| Formula | Symmetry | Theory | Minimum optical phonon frequency ω_min at the Γ point (imaginary modes negative) [cm^-1] |
|---|---|---|---|
| MoNb₂O₈ | No. 12 | PET-OMAD-S (machine-learned potential) | -382.2 |
| ZnPt₅ | No. 123 | PET-OMat-S (machine-learned potential) | 47.85 |